With HSE06, we obtain for La5RhTe4 (space group I4/mmm) a computed band gap of 0.0 eV.

Calculations on Na6Nb8O15(PO4)5 (space group R32) with HSE06 yield a computed band gap of 0.4 eV.

Calculations on RbAg2SbS4 (space group P3221) with r2SCAN+rVV10 yield a computed band gap of 1.0 eV.

Calculations on RbTl4Br5 (space group Immm) with HSE06 yield a computed band gap of 3.2 eV.